Within Boltzmann equation in the hybrid HSE06, FePt2SbO8 (Immm) (temperature: 300) is found to have an average fractional linewidth Γ/ω at room temperature from the HSE06 phonon BTE of 0.68 % and a ratio of coherences' conductivity κ_C to total lattice thermal conductivity at room temperature (Boltzmann equation, HSE06) of 0.61 %.

K2MgFe(CN)6 (P21/c) (temperature: 300) was studied in Boltzmann equation in the hybrid HSE06, where its average fractional linewidth Γ/ω at room temperature from the HSE06 phonon BTE equals 12.65 %.

Cs2Te2Se (Cc) (temperature: 300) was studied in Boltzmann equation in the hybrid HSE06 (remark: relaxed again to a volume 12% larger than its try's), where its average fractional linewidth Γ/ω at room temperature from the HSE06 phonon BTE equals 8.63 %.

VBO4 (I-4) (temperature: 300, grain: 20) was studied in Boltzmann equation in the hybrid HSE06, where its average fractional linewidth Γ/ω at room temperature from the HSE06 phonon BTE equals 14.17 %.